{"compound": "c-BP", "system": "point defect Re_B", "method": "DFT (r2SCAN)", "remark": "the spin is unsure", "number of unpaired electrons in the +1 charge state": 1, "number of unpaired electrons in the 0 charge state": 0.0, "local magnetic moment on the Re atom in charge state +1, within its PAW sphere [μ_B]": 0.74}
{"compound": "zircon (ZrSiO₄)", "system": "point defect Ag_Si", "method": "DFT (r2SCAN)", "remark": "the spin is unsure", "number of unpaired electrons in the +2 charge state": 1, "number of unpaired electrons in the 0 charge state": 1, "number of unpaired electrons in the -1 charge state": 0.0, "number of unpaired electrons in the -2 charge state": 1, "number of unpaired electrons in the -3 charge state": 0.0}
{"compound": "zinc-blende GaP", "system": "point defect Mnᵢ", "method": "DFT (r2SCAN)", "remark": "a lower state may be missing", "number of unpaired electrons in the +2 charge state": 5, "number of unpaired electrons in the +1 charge state": 4, "number of unpaired electrons in the 0 charge state": 3, "local magnetic moment on the Mn atom in charge state +2, within its PAW sphere [μ_B]": 3.97, "local magnetic moment on the Mn atom in charge state +1, within its PAW sphere [μ_B]": 3.42, "local magnetic moment on the Mn atom in charge state 0, within its PAW sphere [μ_B]": 2.95}
{"compound": "zinc-blende ZnS", "space_group": "F-43m, no. 216", "system": "point defect Cr_Zn", "method": "DFT (r2SCAN)", "number of unpaired electrons in the +2 charge state": 2, "number of unpaired electrons in the +1 charge state": 3, "number of unpaired electrons in the 0 charge state": 4, "number of unpaired electrons in the -1 charge state": 5, "local magnetic moment on the Cr atom in charge state +2, within its PAW sphere [μ_B]": 2.15, "local magnetic moment on the Cr atom in charge state +1, within its PAW sphere [μ_B]": 2.73}
{"compound": "Al7BN8", "space_group": "Cm", "system": "Bi on Al's site, an ordered alloy, on the 4b site with 4 N neighbours at a mean 1.88 Å", "method": "DFT (r2SCAN)", "number of unpaired electrons in the +2 charge state": 0.0, "number of unpaired electrons in the +1 charge state": 1, "number of unpaired electrons in the 0 charge state": 0.0, "number of unpaired electrons in the -1 charge state": 1, "number of unpaired electrons in the -2 charge state": 0.0, "local magnetic moment on the Bi atom in charge state +1, within its PAW sphere [μ_B]": 0.09}
{"compound": "rhombohedral YOF", "space_group": "R-3m, no. 166", "system": "substitutional vanadium impurity at the yttrium site", "method": "DFT (r2SCAN)", "number of unpaired electrons in the +2 charge state": 0.0, "number of unpaired electrons in the +1 charge state": 1, "number of unpaired electrons in the 0 charge state": 2, "number of unpaired electrons in the -1 charge state": 3, "number of unpaired electrons in the -2 charge state": 4, "number of unpaired electrons in the -3 charge state": 3}
{"compound": "orthorhombic Sb₂S₃", "system": "point defect Ta_Sb, on the 4c site with 5 S neighbours at a mean 2.70 Å", "method": "r2SCAN+rVV10", "remark": "a lower state may be missing; the spin is unsure", "number of unpaired electrons in the +2 charge state": 0.0, "number of unpaired electrons in the +1 charge state": 1, "number of unpaired electrons in the -1 charge state": 1, "number of unpaired electrons in the -2 charge state": 2, "local magnetic moment on the Ta atom in charge state +1, within its PAW sphere [μ_B]": 0.51, "local magnetic moment on the Ta atom in charge state -1, within its PAW sphere [μ_B]": 0.51}
{"compound": "GaAl7N8", "space_group": "Cm", "system": "Ce on Ga's site, an ordered alloy", "method": "DFT (r2SCAN)", "number of unpaired electrons in the +1 charge state": 0.0, "number of unpaired electrons in the 0 charge state": 1, "local magnetic moment on the Ce atom in charge state 0, within its PAW sphere [μ_B]": 0.85}
{"compound": "cubic ordered Mg₀.₇₅Cd₀.₂₅Te", "space_group": "P-43m, no. 215", "system": "point defect Au_Mg, an ordered alloy", "method": "r2SCAN+rVV10", "remark": "the spin is unsure", "number of unpaired electrons in the 0 charge state": 1, "number of unpaired electrons in the -1 charge state": 0.0}
{"compound": "rutile MgF₂", "system": "point defect Nb_Mg", "method": "DFT (r2SCAN)", "remark": "the spin is unsure", "number of unpaired electrons in the +3 charge state": 0.0, "number of unpaired electrons in the +2 charge state": 1, "number of unpaired electrons in the +1 charge state": 2, "number of unpaired electrons in the 0 charge state": 3, "local magnetic moment on the Nb atom in charge state +2, within its PAW sphere [μ_B]": 0.82, "local magnetic moment on the Nb atom in charge state +1, within its PAW sphere [μ_B]": 1.61}
{"compound": "rhombohedral Bi₂Se₃", "system": "point defect Co_Bi", "method": "r2SCAN+rVV10", "number of unpaired electrons in the -1 charge state": 3, "local magnetic moment on the Co atom in charge state -1, within its PAW sphere [μ_B]": 2.41}
{"compound": "argutite (GeO₂)", "system": "point defect Nb_Ge", "method": "DFT (r2SCAN)", "remark": "the spin is unsure", "number of unpaired electrons in the +1 charge state": 0.0, "number of unpaired electrons in the 0 charge state": 1}
{"compound": "GaAl3P4", "space_group": "P-43m", "system": "Pt on Al's site, an ordered alloy", "method": "DFT (r2SCAN)", "remark": "the spin is unsure", "number of unpaired electrons in the +2 charge state": 1, "number of unpaired electrons in the -2 charge state": 1, "local magnetic moment on the Pt atom in charge state +2, within its PAW sphere [μ_B]": 0.25, "local magnetic moment on the Pt atom in charge state -2, within its PAW sphere [μ_B]": 0.34}
{"compound": "rock-salt PbSe", "space_group": "Fm-3m, no. 225", "system": "point defect Pᵢ", "method": "r2SCAN+rVV10", "remark": "the spin is unsure; a lower state may be missing", "number of unpaired electrons in the +3 charge state": 0.0, "number of unpaired electrons in the +1 charge state": 0.0, "number of unpaired electrons in the 0 charge state": 1, "number of unpaired electrons in the -1 charge state": 0.0}
{"compound": "zinc-blende GaSb", "space_group": "F-43m, no. 216", "system": "point defect Feᵢ", "method": "r2SCAN+rVV10", "remark": "a lower state may be missing", "number of unpaired electrons in the +1 charge state": 3, "number of unpaired electrons in the 0 charge state": 2, "local magnetic moment on the Fe atom in charge state +1, within its PAW sphere [μ_B]": 2.84, "local magnetic moment on the Fe atom in charge state 0, within its PAW sphere [μ_B]": 2.37}
{"compound": "γ-InSe", "system": "point defect Niᵢ", "method": "r2SCAN+rVV10", "remark": "a lower state may be missing", "number of unpaired electrons in the +1 charge state": 1, "number of unpaired electrons in the 0 charge state": 0.0, "local magnetic moment on the Ni atom in charge state +1, within its PAW sphere [μ_B]": 0.53}
{"compound": "cubic ordered Mg₀.₁₂₅Zn₀.₈₇₅Se", "space_group": "F-43m, no. 216", "system": "point defect Ta_Zn, an ordered alloy, on the 4b site with 4 Se neighbours at a mean 2.47 Å", "method": "DFT (r2SCAN)", "remark": "the spin is unsure", "number of unpaired electrons in the +3 charge state": 0.0, "number of unpaired electrons in the +2 charge state": 1, "number of unpaired electrons in the +1 charge state": 2, "local magnetic moment on the Ta atom in charge state +2, within its PAW sphere [μ_B]": 0.69, "local magnetic moment on the Ta atom in charge state +1, within its PAW sphere [μ_B]": 1.31}
{"compound": "cubic ordered AlSb₀.₇₅As₀.₂₅", "space_group": "P-43m, no. 215", "system": "point defect Mnᵢ, an ordered alloy", "method": "r2SCAN+rVV10", "remark": "a lower state may be missing", "number of unpaired electrons in the +2 charge state": 5, "number of unpaired electrons in the +1 charge state": 4, "local magnetic moment on the Mn atom in charge state +2, within its PAW sphere [μ_B]": 4.23, "local magnetic moment on the Mn atom in charge state +1, within its PAW sphere [μ_B]": 3.75}
{"compound": "luzonite Ga₀.₇₅Al₀.₂₅As", "system": "point defect Li_Ga, an ordered alloy", "method": "DFT (r2SCAN)", "remark": "the spin is unsure", "number of unpaired electrons in the 0 charge state": 2, "number of unpaired electrons in the -1 charge state": 1, "number of unpaired electrons in the -2 charge state": 0.0, "local magnetic moment on the Li atom in charge state 0, within its PAW sphere [μ_B]": 0.04, "local magnetic moment on the Li atom in charge state -1, within its PAW sphere [μ_B]": 0.02}
{"compound": "orthorhombic Si₂CN₄", "space_group": "Aea2, no. 41", "system": "point defect W_C", "method": "DFT (r2SCAN)", "remark": "the spin is unsure", "number of unpaired electrons in the -4 charge state": 0.0, "local magnetic moment on the W atom in charge state +1, within its PAW sphere [μ_B]": 0.86, "local magnetic moment on the W atom in charge state -1, within its PAW sphere [μ_B]": 0.71, "local magnetic moment on the W atom in charge state -3, within its PAW sphere [μ_B]": 0.55}